r²SCAN+rVV10 run on bare Pnma-NiSi(010) (shortest cell edge along b), surface Si atom (bonded to 4 Ni, and to C of the adsorbate; 0.2 Å above the adsorbate-free surface's top heavy atom) beside reacted CF2 (split into CF (on Ni and Si) and F (on Si)), coverage 0.89 per nm² (remark: the thin slab distorts; the surface is metastable, as it has a lower form; other products may be lower) finished: shortest bond length Si-Ni = 2.25 Å, longest bond length Si-Ni = 2.55 Å, bond length Si-C (to the adsorbate) = 1.87 Å